* thermal ALD of IrSi on Si-terminated IrSi(011) (axes b < a < c) from IrCl3, then Si2Cl6, then H2, doses: 10 Pa for 2 s then 100 Pa for 10 s then 100 Pa for 10 s, with 5 s purges: a mean-field microkinetic model on rev-vdW-DF2 (worse than guessing on published processes) (remark: this model missed its lab check; growth from the precursor alone may be false; some by-products' volatility is assumed; saturation is unsure, as dense layers rebuild the surface; self-limited growth, off the film's composition; growth may be false, as a reactant would probably just condense) net Ir atom uptake per ALD cycle at 100 °C 3.1 atoms/nm², net Si atom uptake per ALD cycle at 100 °C 0.00 atoms/nm²
* Ir(Me-amd)(CO)2/HI/H2 thermal ALD process for Ir on Ir(111), doses: 10 Pa for 2 s then 100 Pa for 10 s then 100 Pa for 10 s, with 5 s purges, Me-amd: N,N'-dimethylacetamidinate: a mean-field microkinetic model on r²SCAN+rVV10//rev-vdW-DF2 (worse than guessing on published processes) (remark: this model missed its lab check; the model has no sink for the precursor's carbon, so any that stays limits growth; self-limited growth, with solid C favoured) net Ir atom uptake per ALD cycle at 200 °C 0.45 atoms/nm²